## BaCu₄Se₃ (#63)
r²SCANh results
V/N: 20.1 Å3/atom

## Bi₇Cu₈Au(P₂Se₆)₈ (#5)
HSE06+D3 results
computed electronic band gap: 0.70 eV